rhombohedral InGa₄P₂As₃ [R3m, No. 160], (0001)-plane biaxial strain: -2.4% / PBEsol+D3(BJ) / calculated bandgap energy: 0.56 eV
orthorhombic ordered Ba₀.₇₅Ca₀.₂₅Te [Cmmm, No. 65], (001)-plane biaxial strain: -1% / HSE06 hybrid DFT / calculated bandgap energy: 2.21 eV
RbKSe [P42/mmc] / evGW0@PBEsol / calculated bandgap energy: 3.52 eV
hexagonal ZnWN₂ [P6₃mc, No. 186] / LDA (VWN) / calculated bandgap energy: 0.00 eV
trigonal WMoC [P3̄m1, No. 164] / HSE06 hybrid DFT / calculated bandgap energy: 0.00 eV
infinite-layer CaCuO₂, (110)-plane biaxial strain: +0.8% / WC / calculated bandgap energy: 0.00 eV; vs measured: unstrained CaCuO2 (P4/mmm): band gap = 1.5 eV
Rb2AsOF5 [I4mm], +0.5% biaxial strain in the (110) plane / HISS / calculated bandgap energy: 6.52 eV
rhombohedral SnGe₄Se₄Te [R3m, No. 160], (0001)-plane biaxial strain: -0.75% / DFT (PBEsol) / calculated bandgap energy: 0.16 eV
FrOsF6 [R-3m], -1% biaxial strain in the (10-10) plane / r2SCANh / calculated bandgap energy: 3.31 eV
hexagonal Zr₃CuAl₃Sn₂ [P6̄2m, No. 189], at the lattice parameters of Zr₃CuAl₃Ge₂ / HSE06 hybrid DFT / calculated bandgap energy: 0.00 eV
rhombohedral Bi₃GaSe₆ [R3m, No. 160] / DFT-LDA / calculated bandgap energy: 0.00 eV
delta-AuSn / DFT (PBEsol) / calculated bandgap energy: 0.00 eV; vs measured: band gap = 0 eV (B8_1, a metal, no gap)
hexagonal Mg₄IrPdIn₂ [P6̄m2, No. 187] / HSE06 hybrid DFT / calculated bandgap energy: 0.00 eV
trigonal ordered Ta₀.₅Nb₀.₅W₂ [P3̄m1, No. 164] / BLYP / calculated bandgap energy: 0.00 eV
monoclinic Cs₂TlGaSe₆ [Cm, No. 8] / HSE06 hybrid DFT / calculated bandgap energy: 0.69 eV
trigonal GeS₂ [P3₁21, No. 152] / DFT (PBEsol) / calculated bandgap energy: 1.70 eV; vs measured: GeS2 (amorphous, glass): optical gap = 3.2 eV (approximate)